## Mo6C5 in C2/m
optB86b-vdW results
DOS within ~0.4 eV of E_F: 0.590 states/eV per atom

## TiVRh in P2/c, +1.5% biaxial strain in the (001) plane
HSE06 results
DOS within ~0.4 eV of E_F: 0.621 states/eV per atom
ΔE vs. the undeformed cell: 5.623 meV per atom
mean biaxial stress (tension positive): 4.220 GPa

## orthorhombic W4TaZrNb2Si4 in No. 38
PBEsol results
DOS within ~0.4 eV of E_F: 0.699 states/eV per atom
shear modulus (VRH average): 114.4 GPa
Hill Young's modulus E_H: 295.3 GPa
Poisson's ratio from the Hill-averaged bulk and shear moduli: 0.290
aggregate compressional wave velocity V_P: 5.729 km s⁻¹
polycrystalline shear wave velocity: 3.114 km s⁻¹

## tetragonal Sc2Pr2SrO7 in No. 139
GAM results
DOS within ~0.4 eV of E_F: 0.993 states/eV per atom
near-E_F spin polarization: 100 %
maximum site-projected spin moment: 1.991 μB

## trigonal Fe3YSr2O9 in No. 164
vdW-DF-cx results
DOS within ~0.4 eV of E_F: 0.334 states/eV per atom
near-E_F spin polarization: -50.59 %
maximum site-projected spin moment: 2.797 μB

## monoclinic ordered Ta0.5Nb0.5C in No. 8
LDA results
DOS within ~0.4 eV of E_F: 0.340 states/eV per atom

## orthorhombic Al6Zn6ScY2 in No. 69, -2.4% axial strain in the [001] direction
BEEF-vdW results
DOS within ~0.4 eV of E_F: 0.283 states/eV per atom

## Rb2PdPtO4 in C2, Amm2 order
PBEsol results
remark: doubtful: it relaxed to a cell whose proportions differ from the given one's by over 8%
DOS within ~0.4 eV of E_F: 0.711 states/eV per atom

## tetragonal Ni2RuTi2Si5 in No. 99
HSEsol results
DOS within ~0.4 eV of E_F: 0.307 states/eV per atom

## rhombohedral Ni6Nb7 in No. 166, +1% axial strain in the [1-100] direction
r2SCAN results
DOS within ~0.4 eV of E_F: 0.995 states/eV per atom
ΔE vs. the undeformed cell: 0.998 meV per atom
uniaxial stress (tension positive): 2.563 GPa

## hexagonal TaMo2TiS8 in No. 187, +1.6% [1-100] uniaxial strain, lateral dimensions fixed
r2SCAN+D3(BJ) results
DOS within ~0.4 eV of E_F: 0.298 states/eV per atom
ΔE vs. the undeformed cell: 2.703 meV per atom
uniaxial stress (tension positive): 3.198 GPa

## hexagonal Co6TiGe6 in No. 191, -2.25% axial strain in the [0001] direction
vdW-DF results
DOS within ~0.4 eV of E_F: 0.873 states/eV per atom
ΔE vs. the undeformed cell: 5.206 meV per atom
uniaxial stress (tension positive): -5.782 GPa

## V4Pd5Pt3 in C2
OFR2 results
DOS within ~0.4 eV of E_F: 0.792 states/eV per atom

## La6In3PSe2 in C2/m
PBEsol results
DOS within ~0.4 eV of E_F: 0.741 states/eV per atom
shear modulus (VRH average): 24.77 GPa
Hill Young's modulus E_H: 64.91 GPa
Poisson's ratio from the Hill-averaged bulk and shear moduli: 0.310
aggregate compressional wave velocity V_P: 3.789 km s⁻¹
polycrystalline shear wave velocity: 1.987 km s⁻¹

## WReSeTe3 in P3m1
LDA results
DOS within ~0.4 eV of E_F: 0.573 states/eV per atom

## trigonal Ti2HfTe6 in No. 162, P-31m-ordered, unlike-pair fraction 33%
rev-vdW-DF2 results
DOS within ~0.4 eV of E_F: 0.499 states/eV per atom
energy measured from that of the P-31m ordering with an unlike-pair fraction of 67%: -0.526 meV per atom

## hexagonal Al3Ti6C2N in No. 182, +0.75% equibiaxial strain in (0001)
r2SCAN results
DOS within ~0.4 eV of E_F: 0.382 states/eV per atom
ΔE vs. the undeformed cell: 1.360 meV per atom
mean biaxial stress (tension positive): 2.579 GPa

## trigonal Sn6Cu4AuCo in No. 164
PBEsol results
DOS within ~0.4 eV of E_F: 0.432 states/eV per atom

## MnBPb in P21/m, spins up-up-down-down
r2SCAN results
DOS within ~0.4 eV of E_F: 0.565 states/eV per atom
maximum site-projected spin moment: 3.517 μB

## monoclinic InAlCu4S6 in No. 8
PBEsol results
DOS within ~0.4 eV of E_F: 0.493 states/eV per atom

## tetragonal Au2Pt9Mn in No. 123, +1.5% equibiaxial strain in (100)
r2SCAN results
DOS within ~0.4 eV of E_F: 0.824 states/eV per atom
near-E_F spin polarization: 1.89 %
maximum site-projected spin moment: 4.129 μB

## monoclinic Y5LaAs6 in No. 12
PBEsol results
DOS within ~0.4 eV of E_F: 0.140 states/eV per atom

## ZrCd2 in I41/amd, -2.25% biaxial strain in the (001) plane
mBEEF results
DOS within ~0.4 eV of E_F: 0.860 states/eV per atom

## orthorhombic Ni2Co2Hf3Si5 in No. 25, at p = 8 GPa
PBEsol results
DOS within ~0.4 eV of E_F: 0.582 states/eV per atom